surface reaction AlH(Me-amd)(ads) → AlH(ads) + Me-amd(ads) on Ni(111), Me-amd: N,N'-dimethylacetamidinate by optB88-vdW//rev-vdW-DF2 (remark: this method puts whole depositions too far uphill) → reaction energy with each species adsorbed separately 0.29 eV
reaction cyclo[CH2CH2CH2CH2CH2]* → cyclo[CH2CH2CH2CH2CH]* + H* on N-terminated ε-TaN(10-11) by RPBE//rev-vdW-DF2 (remark: not checked against measurements) → reaction energy with each species adsorbed separately -0.56 eV
monoclinic ZrO<sub>2</sub>(-111), hydroxylated (4.5 bridging OH per nm²), reaction C4H12NOSi* + H2 → C4H13NOSi + H* at a full inhibitor layer of bis(dimethylamino)dimethylsilane (bound by SiMe2(NMe2)2 + H* → SiC4H12N* + C2H7N; 2.3 per nm²), 1.33 nm² periodic slab model by r2SCAN+rVV10 (remark: this method missed its lab check on layers' densities and losses) → energy of the adsorbed products relative to the separated reactants 1.47 eV
reaction TiCpCl2* + AlH(CH3)2Cl* → Ti(CH3)CpCl2* + AlH(CH3)Cl* on Al-terminated Al3Ti(110) by optB88-vdW//rev-vdW-DF2 (remark: this method puts whole depositions too far uphill) → reaction energy with each species adsorbed separately 0.56 eV
SiBrN(CH<sub>3</sub>)<sub>2</sub>* → N(CH<sub>3</sub>)<sub>2</sub>* + SiBr* on Si-terminated C54-TiSi<sub>2</sub>(111) by rev-vdW-DF2 (remark: not checked against measurements) → reaction energy with each species adsorbed separately 0.13 eV
dissociation step *Ti(CH<sub>3</sub>)Cl<sub>3</sub> → *TiCl<sub>3</sub> + *CH<sub>3</sub> on the (100) facet of TiN terminated by both N and Ti by r2SCAN+rVV10//rev-vdW-DF2 (remark: this method puts whole depositions too far uphill) → reaction energy with each species adsorbed separately 0.95 eV
reaction Ru(C2H5)Cp(CO)2* + H* → RuCp(CO)2* + C2H6* on Ru(10-15) by rev-vdW-DF2 (remark: this method puts whole depositions too far uphill) → reaction energy with each species adsorbed separately -1.38 eV
the reaction chd* → cyclo[CCHCH2CH2CHCH]* + H* on Co(0001), chd: 1,3-cyclohexadiene by optB88-vdW//rev-vdW-DF2 (remark: not checked against measurements) → reaction energy with each species adsorbed separately 0.22 eV
the reaction CHCHCHC* → CHCHC* + CH* on Ir(111) by optB88-vdW//rev-vdW-DF2 (remark: not checked against measurements) → reaction energy with each species adsorbed separately -0.18 eV
bare Mo(110) surface, reaction MoCp2H2 → MoH(C5H5)2* + H* (MoCp2H2 = bis(cyclopentadienyl)dihydridomolybdenum), 1.12 nm² periodic slab model by optB88-vdW//r2SCAN+rVV10 (remark: not checked against measurements; the product isn't quite the equation's) → energy of the adsorbed products relative to the separated reactants -3.73 eV
non-crystalline HfO<sub>2</sub>, reaction Hf-O + NH3 → Hf-NH2 + H-O of one molecule with one Hf-O bond, single typical site: bond length 2.25 Å, Hf under attack with 6 O neighbors, departing O with 3 Hf neighbors and angles to the bond of 106° and 140° by r2SCAN on r2SCAN+rVV10 geometries (remark: the same calculation in r2SCAN+rVV10 missed its lab check on reaction energies; a learned potential made the glass; other bonds change too; the search is unsure in glasses with a metal; the attacked bond doesn't fully break) → Δ<sub>r</sub>E relative to the infinitely separated molecule and glass, negative if exoergic 1.60 eV
BH<sub>2</sub>F(a) → BH<sub>2</sub>(a) + F(a) on the Rh(211) facet by RPBE//rev-vdW-DF2 (remark: not checked against measurements) → reaction energy with each species adsorbed separately 0.63 eV
MoF5 + SiI3 → MoF4 + SiFI3 reaction with all species adsorbed on Si-terminated Mo3Si(110) by optB88-vdW//rev-vdW-DF2 (remark: this method puts whole depositions too far uphill; a bond is so stretched that an adsorbate may be little more than its pieces) → reaction energy with each species adsorbed separately -0.68 eV
loss of one Br atom from adsorbed SiBrI to the surface, forming SiI* and Br*, on Si-terminated MoSi<sub>2</sub>(112) in the tetragonal phase by optB88-vdW//rev-vdW-DF2 (remark: not checked against measurements; the surface itself rearranges) → reaction energy with each species adsorbed separately -0.24 eV
bare Cu(111) surface, reaction [CH3O3S]* + HfCp(NMe2)3 → NMe2* + [CH3O3S]Hf(C5H5)(NMe2)2 (HfCp(NMe2)3 = (cyclopentadienyl)tris(dimethylamido)hafnium) at a full inhibitor layer of methanesulfonic acid (bound by MeSO3H → CH3SO3* + ½ H2; 5.4 per nm²), 1.48 nm² periodic slab model by rev-vdW-DF2//r2SCAN+rVV10 (remark: not checked against measurements; a surface atom is drawn up, over an unknown barrier; the reference layer relaxed to a lower form) → energy of the adsorbed products relative to the separated reactants -0.06 eV, E(separated products) − E(separated reactants) 0.52 eV
reaction Ti(CH3NCH2)(N(CH3)2)3* → Ti(N(CH3)2)3* + CH3NCH2* on Si-terminated TiSi(210) (axes b < c < a) by r2SCAN+rVV10//rev-vdW-DF2 (remark: this method puts whole depositions too far uphill) → reaction energy with each species adsorbed separately -0.81 eV
scission of SiF2I2* into SiFI2* and F* on the (100) face of the δ phase of Ni2Si terminated by Ni (axes b < a < c) by rev-vdW-DF2 (remark: not checked against measurements) → reaction energy with each species adsorbed separately -0.71 eV
*CH<sub>3</sub>N(C)CH<sub>2</sub>CH<sub>2</sub>N(CH<sub>2</sub>)CH<sub>3</sub> → *CH<sub>3</sub>N(C)CH<sub>2</sub>CH<sub>2</sub>N(CH)CH<sub>3</sub> + *H on the Al/Ni-terminated NiAl(110) facet by rev-vdW-DF2 (remark: not checked against measurements) → reaction energy with each species adsorbed separately 0.16 eV
non-crystalline GeO<sub>2</sub>, reaction Ge-O + HF → Ge-F + H-O of one molecule with one Ge-O bond, minimum encountered when sampling such bonds by r2SCAN+rVV10 (remark: this method missed its lab check on reaction energies; a learned potential made the glass) → Δ<sub>r</sub>E relative to the infinitely separated molecule and glass, negative if exoergic -1.03 eV
reaction SiN(C(CH3)(NCH3))(CH3)* → Me-amd* + Si* on Si-terminated CoSi2(111), Me-amd: N,N'-dimethylacetamidinate by r2SCAN+rVV10//rev-vdW-DF2 (remark: not checked against measurements) → reaction energy with each species adsorbed separately 0.55 eV
amorphous SiOCN with 11% H (modelled as Si40O40N18C10H14), reaction Si-O + H2O → Si-OH + H-O of one molecule with one Si-O bond, at one 1.68 Å bond picked for a low transition state, with the attacked Si bonded to 2 O and 2 C, and the leaving O to 2 Si at an angle of 133° to the bond by r2SCAN on r2SCAN+rVV10 geometries (remark: the same calculation in r2SCAN+rVV10 missed its lab check on reaction energies; the glass is a bond-switching model; the attacked bond doesn't fully break) → Δ<sub>r</sub>E relative to the infinitely separated molecule and glass, negative if exoergic 0.42 eV
non-crystalline Si<sub>2</sub>N<sub>2</sub>O, reaction Si-N + HBr → Si-Br + H-N of one molecule with one Si-N bond, for one typical Si–N bond of length 1.76 Å, Si bound to 1 O and 3 N, departing N bound to 3 Si, Si–N–Si angles of 134° and 139° to this bond by r2SCAN on r2SCAN+rVV10 geometries (remark: the same calculation in r2SCAN+rVV10 missed its lab check on reaction energies; a learned potential made the glass; the molecule splits at another bond first) → Δ<sub>r</sub>E relative to the infinitely separated molecule and glass, negative if exoergic 2.39 eV
bare W(110) surface, reaction Hf(NMe2)4 → Hf(NMe2)3* + NMe2* (Hf(NMe2)4 = tetrakis(dimethylamido)hafnium) at a full inhibitor layer of ethanethiol (bound by EtSH → C2H5S* + ½ H2; 6.1 per nm²), less one molecule per cell,, 1.48 nm² periodic slab model by optB88-vdW//r2SCAN+rVV10 (remark: not checked against measurements) → energy of the adsorbed products relative to the separated reactants 0.60 eV
*CH<sub>2</sub>CHCH → *CH<sub>2</sub>CCH + *H on the Al/Rh-terminated RhAl(110) facet by r2SCAN+rVV10//rev-vdW-DF2 (remark: not checked against measurements) → reaction energy with each species adsorbed separately -0.51 eV